Computed values

At the HSE06 level, tetragonal HgMgTe4Zn2 (I-4, #82) shows a conduction-band effective mass of 0.11 mₑ.
According to PBEsol, Cs3Y3Zn3BiSe8 (Cm) (middle pair) (remark: doubtful) has a pair binding energy (negative = bound) of -0.197 eV.
According to r2SCAN, a neutral As-on-Al antisite defect (4-fold site) in monoclinic AlAs2In3N2 (Pm, #6) (32 atoms/cell) has a max. displacement of host atoms of 1.527 Å.
According to r2SCAN, Si substituting for P in SrGe2P2 (R-3m) (1 in 14) (remark: doubtful: it includes the strain energy of another functional's geometry) has a ΔE_sub of 1.00 eV.